DFT results

We ran revTPSS on HfTiTaNbB₈ (space group Pmmm) (remark: doubtful: it includes the strain energy of another functional's geometry) and found that its energy of mixing ΔE_mix (reference states: Ti₂TaNbB₈ and Hf₂TaNbB₈, both in space group Pmmm) is 8.710 meV/atom.